Computed values

compound & symmetry & case & observed & theory & remark & result \\
\hline
TiSi & Cmmm & (010) surface, 12.7 Å film & - & DFT-PBEsol & doubtful: it includes the strain energy of another functional's geometry & surface energy 1.39 J/m² \\
SrCa₃ & Pm3̄m, no. 221 & - & - & DFT-PBE & - & density of states within about 0.4 eV of the Fermi level 1.211 states/eV per atom; shear modulus (Hill average) 7.67 GPa; Young's modulus (Hill average) 19.76 GPa; energy of mixing from Sr and Ca in the Fm-3m structure 14.22 meV/atom; Poisson's ratio (Hill average) 0.287; longitudinal speed of sound in a polycrystal 3.669 km/s \\
Ta₂NbC₃ & I4/mmm, no. 139 & - & - & DFT-PBE & - & elastic constant C33 688.5 GPa; elastic constant C44 168.6 GPa \\
L11 NiCu & R-3m & (11-20) surface, 4.9 Å film & - & DFT-PBEsol & - & density of states within about 0.2 eV of the Fermi level 1.210 states/eV per atom; spin polarisation near the Fermi level -62.89 %; largest spin moment on one atom 0.443 μB \\
IrRhAl₂(1 1 0) surface & P4/mmm, no. 123 & 6.3-Å-thick slab & - & DFT-r2SCAN & - & work function 4.93 eV \\
Bi₂O₂Te (bismuth oxytelluride) & I4/mmm, no. 139 & (1 0 1) slab, 3.8-Å-thick slab & - & DFT-PBEsol & - & surface energy 0.44 J/m² \\
MgCd₂Zn₃O₆(1 0 0) surface & C2, no. 5 & 10.1-Å-thick slab & - & DFT-PBE & - & surface energy 0.78 J/m² \\
AlBP₂ & Pm, no. 6 & - & - & RPBE & - & computed widest gap near the Fermi level 0.721 eV; computed gap between filled and empty levels 0.721 eV \\
ZnNiCr4Se8 & F-43m & - & - & DFT-r2SCAN & - & density of states within about 0.4 eV of the Fermi level 0.377 states/eV per atom; spin polarisation near the Fermi level -23.21 %; largest spin moment on one atom 2.888 μB \\
SnSiGe₂ & P3m1, no. 156 & Sc substitutional on Sn (Sc_Sn), site fraction 1/9 & - & DFT (LDA) & - & lattice constant a 4.055 Å; lattice constant c 6.835 Å; mean distance from the doped site to its 4 nearest neighbours 2.586 Å; change in volume per atom 0.082 % \\
Mg₂Zn₃O₅ & Imm2, no. 44 & neutral interstitial O (Oᵢ), 30-atom simulation cell & Zn0.6Mg0.4O (alloy, wurtzite, P63mc): optical gap = 4.35 eV (film, 298 K, direct-gap plot, excitonic edge, barrier layer, optical transmittance) & HSE06@PBE & - & computed widest gap near the Fermi level 3.414 eV; computed gap between filled and empty levels 3.414 eV \\
MnNi₂TiO₆ & R3, no. 146 & Pb substitutional on Ni (Pb_Ni) (site 1 of 2), site fraction 1/8 & - & DFT-PBEsol & - & net spin moment of the cell 2 μB; largest spin moment on one atom 2.456 μB \\
TiMo & Cmme & (010) surface, 4.5 Å film & - & PET-OMat-S (machine-learned potential) & - & surface energy 2.09 J/m² \\
Ga₄PN₃ & P4̄3m, no. 215 & neutral N-on-P antisite (N_P), 64-atom cell, μ_i = μ_i(pure element) & - & DFT (LDA) & - & formation energy -1.98 eV \\
EuGe₂ (europium digermanide) & P6/mmm, no. 191 & (112̄0) slab, 11.0-Å-thick slab & - & DFT-PBE & - & work function 3.52 eV \\
CaAlAs & P3m1, no. 156 & - & - & DFT-PBEsol & - & density of states within about 0.4 eV of the Fermi level 0.119 states/eV per atom \\